Q: What does rev-vdW-DF2 give for solid Zr2(C8H20N2Si)4 (C8H20N2Si has SMILES CC(C)[N-][Si](C)(C)[N-]C(C)C) (molecular crystal, SG P21/c, 4 f.u./primitive cell)?
A: The density is 1.321 g/cm³ and the lattice constant along the unique axis is 46.560 Å.

Task: estimate the optB88-vdW//rev-vdW-DF2 result for MoOCl₃* dissociation to MoOCl₂* + Cl* on Al/Mo(110) with 14.3 Al atoms/nm² (periodic surface cell of 1.12 square nanometres) (remark: the same calculation in rev-vdW-DF2 missed its lab check on clean surfaces' barriers; it may split as it lands).
Answer: activation barrier from the adsorbed reactant 0.08 eV